Calculated properties

1. w-GaN:In with In at 16.7% of cation sites, +3% biaxially strained (0001) film, disorder represented by a single Ga40In8N48 SQS, concerted polarization flip through the flat-layered hexagonal structure: r2SCAN+rVV10 mean anion shift relative to the cation sublattice 1.188 Å, mean effective charge of an anion over its switching displacement -3.08 e
2. polar orthorhombic (Pca21) Hf0.5Zr0.5O2, (101) film at +1% biaxial strain, one quasi-random Hf16Zr16O64 cell, uniform polarization reversal through the tetragonal structure: r2SCAN+rVV10 mean anion shift relative to the cation sublattice 0.556 Å, mean effective charge of an anion over its switching displacement -1.95 e